Simulation summary

Ge₅Si₃ (space group Cm), under biaxial strain of +2% in the (001) plane | r²SCAN | longest distance from Si to its first shell of neighbours 2.441 Å | strain normal to the (001) plane -1.120 %
NaSi₂N₃ (space group Cmc2₁), -0.8% [010] uniaxial strain | GGA-PBEsol | longest distance from Si to its first shell of neighbours 1.766 Å | mean transverse strain 0.186 %
Sn₂SiGeO₈ (space group Pmmm), under biaxial strain of +2% in the (001) plane | GGA-PBEsol | longest distance from Si to its first shell of neighbours 1.939 Å | strain normal to the (001) plane -0.719 %
Hf₃SiO₈ (space group Immm) | r²SCAN | longest distance from Si to its first shell of neighbours 1.916 Å
ZrPtSi2 (space group Pmn21) | GGA-PBEsol | longest distance from Si to its first shell of neighbours 2.917 Å
CoAuSi₂ (space group Pmn2₁), -3.6% [100] uniaxial strain | GGA-PBE | longest distance from Si to its first shell of neighbours 2.698 Å | mean transverse strain 1.468 %
titanium monosilicide (TiSi) (space group Cmmm) | GGA-PBEsol | longest distance from Si to its first shell of neighbours 2.799 Å
GeSi₂O₆ (space group C2), +1.2% [001] uniaxial strain | GGA-PBEsol | longest distance from Si to its first shell of neighbours 1.632 Å | mean transverse strain -0.236 %
W₂MoSi₆ (space group C222), under biaxial strain of -2.4% in the (100) plane | GGA-PBEsol | longest distance from Si to its first shell of neighbours 2.675 Å | strain normal to the (100) plane 1.267 %
GeSi₅N₈ (space group Pm), under biaxial strain of -4.5% in the (001) plane | GGA-PBE | longest distance from Si to its first shell of neighbours 1.759 Å | strain normal to the (001) plane 3.186 %
PdNiSi₂ (space group Pmn2₁), under biaxial strain of -0.5% in the (100) plane | GGA-PBE | longest distance from Si to its first shell of neighbours 2.720 Å | strain normal to the (100) plane 0.719 %
ZrHfSiO₆ (space group P2), +3% [010] uniaxial strain | GGA-PBEsol | longest distance from Si to its first shell of neighbours 1.633 Å | mean transverse strain -1.329 %
TaW₃GeSi₇ (space group Cm), +3% [010] uniaxial strain | r²SCAN | longest distance from Si to its first shell of neighbours 2.710 Å | mean transverse strain -0.721 %
WGeSi (space group Cm), -1.5% [010] uniaxial strain | r²SCAN | longest distance from Si to its first shell of neighbours 2.736 Å | mean transverse strain 0.308 %
SnGeSi₄ (space group Cm), +0.8% [100] uniaxial strain | r²SCAN | longest distance from Si to its first shell of neighbours 2.612 Å | mean transverse strain -0.146 %
RuCoNiSi6 (space group Imm2), +0.5% biaxial strain in the (001) plane | GGA-PBE | longest distance from Si to its first shell of neighbours 2.956 Å | strain normal to the (001) plane -0.526 %
Hf2ZrTiSi4 (space group Pm), -0.8% biaxial strain in the (010) plane | r²SCAN | longest distance from Si to its first shell of neighbours 2.879 Å | strain normal to the (010) plane 0.595 %
SnGeSi2O8 (space group C2), +1.6% uniaxial strain along [100] | r²SCAN | longest distance from Si to its first shell of neighbours 1.627 Å
SnSi₃O₈ (space group P2/m), under biaxial strain of +0.8% in the (001) plane | GGA-PBEsol | longest distance from Si to its first shell of neighbours 1.842 Å | strain normal to the (001) plane -0.797 %
Ge4Si3C (space group Cm), -1.2% biaxial strain in the (001) plane | r²SCAN | longest distance from Si to its first shell of neighbours 2.404 Å | strain normal to the (001) plane 0.779 %
La2Si2O7 (space group P21/m), +1.5% biaxial strain in the (001) plane | r²SCAN | longest distance from Si to its first shell of neighbours 1.680 Å
Ge₃Si₇ (space group Imm2) | GGA-PBEsol | longest distance from Si to its first shell of neighbours 2.395 Å
WTi₂VSi₄ (space group Pmm2), under biaxial strain of -0.75% in the (001) plane | GGA-PBE | longest distance from Si to its first shell of neighbours 3.100 Å | strain normal to the (001) plane 0.899 %
IrPtSi2 (space group P21/m), -1.2% biaxial strain in the (001) plane | GGA-PBE | longest distance from Si to its first shell of neighbours 2.707 Å | strain normal to the (001) plane 1.037 %